Computed values

Compound, Symmetry, Theory, Result
Tl2Hg2Se2S, P-1, r2SCAN+rVV10, Hg–S nearest-neighbor distance 2.55 Å; Hg–Se nearest-neighbor distance 2.59 Å; Tl–S nearest-neighbor distance 2.95 Å
C15H9F5N2O2, P-1, r2SCAN+rVV10, average QTAIM charge of C 0.46 e; average QTAIM charge of H 0.17 e; average QTAIM charge of O -1.24 e; average QTAIM charge of N -1.33 e; average QTAIM charge of F -0.67 e
In3Se, R-3m, r2SCAN+rVV10, second-order elastic constant C11 68.0 GPa; second-order elastic constant C12 25.5 GPa; second-order elastic constant C13 31.2 GPa; second-order elastic constant C33 72.1 GPa; second-order elastic constant C44 28.8 GPa; second-order elastic constant C14 14.9 GPa
BiGaSe, P3m1, r2SCAN+rVV10, T_lum (film thickness 10 nm) 51 %; width of the hyperbolic region 1.36 eV; interband ε2 averaged over 800–2500 nm 0.10